Simulation summary

Task: estimate the HISS result for a (10-10) slab of Al₃Mg₃RhSi₂ [P-62m] (film 11.6 angstroms in thickness).
Answer: work function Φ 4.0 eV

Task: estimate the r2SCAN meta-GGA result for the (101) surface of Sr2Ag [I4/mcm] (15.8 Å film).
Answer: work function Φ 2.5 eV

Q: What does r2SCAN meta-GGA give for the (100) surface of Pd2Au2Bi [P4/mbm] (10.8 Å film)?
A: The work function Φ is 4.8 eV.

Q: What does rev-vdW-DF2 give for a (100) slab of BaPPd [I4₁md] (film 8.7 angstroms in thickness)?
A: The work function Φ is 2.9 eV.